First-principles data

Zn10S6Te3Se (P1, #1) by r2SCAN → theoretical bandgap energy 2.14 eV
TaSi3C4 (P3m1, #156), (11-20) surface plane, 7.9 Å slab by PBEsol → E_surf 2.30 J m-2
HfCoNiSi2 (I-4m2, #119), Ga-on-Si substitution (GaSi), 1 in every 10 substituted by r²SCAN+rVV10 (remark: doubtful: it includes the strain energy of another functional's geometry) → substitution energy E_sub 1.05 eV
ZrSnS4, sheet by PBEsol → VBM depth below vacuum 6.47 eV
GaAlP2 (P3m1, #156), (11-20) surface plane, 5.8 Å slab by PW91 (remark: doubtful: it includes the strain energy of another functional's geometry) → E_surf 0.83 J m-2
HfC (P63mc), neutral Hf vacancy (site 1 of 2), 32-atom cell by PBEsol (remark: doubtful: the moment doesn't fit the electron count, so bands are partly filled on this k-mesh) → cell spin magnetic moment 0.890 Bohr magnetons, largest on-site spin moment 0.109 Bohr magnetons
MnCl3 (P3_212, #153) by r²SCAN+rVV10 (remark: not the ground state) → V/N 23.0 Å³ per atom
Zr2O2TeS (P2_1, #4) by r2SCAN → V/N 17.2 Å³ per atom
CaSO4 (F-43m, #216), neutral O monovacancy (VO), 24-atom simulation cell, with respect to the elemental phases by LDA (remark: doubtful: it includes the strain energy of another functional's geometry) → formation energy 3.61 eV
CuPt-ordered InGaSb2 (R3m, #160), (11-20) surface plane, 6.7 Å slab by LDA → VBM depth below vacuum 4.76 eV
TiSi2, (001) film, about 11 Å thick, with Zr for the outermost Ti by PBEsol → mean density of states in a window of roughly ±0.2 eV centred on EF 0.478 states/eV per atom
PbSnSe3 (P3m1, #156) by LDA → mean density of states in a window of roughly ±0.2 eV centred on EF 0.252 states/eV per atom